Simulation summary

r²SCAN+rVV10 gives a random alloy of SexFe1−xO2 (x = 0.875) (P42/mbc) (remark: The cell didn't keep the structure that is given, since its atoms moved up to 1.5 Å from their sites and it was strained by 6%, so its values are those of a distorted form) a volume of 14 Å³ per atom.